DFT results

Sc4FeTe (C2/c), (001) surface, 10.1 Å film
functional: DFT-HSE06
remark: doubtful: it includes the strain energy of another functional's geometry
surface energy γ: 1.34 J m⁻²